Compound & Case & Theory & Remark & aa component of the electronic dielectric tensor & High-frequency dielectric constant along b & High-frequency dielectric constant along c \\
\hline
rutile TiO2 with 1 Y for Ti and 1 interstitial H in 16 formula units & lowest arrangement found, stress-free, space group P1, the ideal rutile cell's axes a ≤ b & PBEsol on r²SCAN+rVV10 geometries & this method missed its lab check; the rutile cell can't hold a distortion that may lower it & 6.85 & 6.87 & 8.06 \\
8-formula-unit perovskite SrHfO₃ cell containing 2 Al in place of Hf and 1 vacant O site & lowest arrangement found, stress-free, space group Amm2, pseudocubic axes a ≤ b ≤ c & PBEsol & the same calculation in PBEsol on the r2SCAN+rVV10 structure missed its lab check & 4.27 & 4.27 & 4.27 \\
rutile-type TiO₂ & (110) film at +2% biaxial strain, space group Ima2, the ideal rutile cell's axes a ≤ b & PBEsol on r²SCAN+rVV10 geometries & this method missed its lab check & 7.06 & 7.06 & 8.56 \\
rutile SnO2 & stress-free, space group P42/mnm, the ideal rutile cell's axes a ≤ b & LDA & the same calculation in PBEsol on the r2SCAN+rVV10 structure missed its lab check & 4.39 & 4.39 & 4.74 \\